Simulation summary

r2SCAN meta-GGA predicts that Ti-for-Rh substitution at the Σ5 (310)[001] symmetric tilt grain boundary in RhAl of CsCl type (substitutional at the most open Rh site, one solute per 0.84 nm²) (remark: not checked against measurements) has a ΔE$_{seg}$ from a substitutional site in bulk RhAl (negative = attractive) of -1.47 eV.